Q: What does transition-state theory on optB88-vdW//r2SCAN+rVV10 give for the reaction OH* + Hacac → acac* + H2O (Hacac = acetylacetone (enol)) on a-SiO2 (4.1 OH/nm²) (1.45 nm² cell, gas at 10 Pa) (remark: not checked against measurements; one patch of a glass that a learned potential made; the slab has a lower form)?
A: The Arrhenius activation energy for product desorption into the gas phase at 250 °C is 0.33 eV and the log10 of the desorption rate constant of the gaseous product in s⁻¹ at 250 °C is 12.8.